DFT results

* hexagonal gallium mononitride, Pt_Ga center, total magnetization (μB): 1 for q = +2, 2 for q = +1: HISS mass-weighted displacement ΔQ between the charge states (+2/+1) 1.81 amu^½ Å, largest displacement of an atom between the charge states (+2/+1) 0.14 Å